Calculated properties

When Pb3Y5 (P63/mcm) is measured, the formation enthalpy is -535.2 kJ/mol (direct isoperibol calorimetry). At the r²SCAN+rVV10 level, Pb3Y5 in P6_3/mcm shows a formation enthalpy of -0.8 eV per atom.
According to r²SCAN+rVV10, CsCl-type strontium telluride has a magnetic moment per atom of 0.0 μB/atom.
According to r²SCAN, ZrBi2O6 in P312 has a calculated Eg (direct) of 1.42 eV.
At the r²SCAN+rVV10 level, InScSe3 in P2_1/m shows a calculated band gap Eg of 1.6 eV.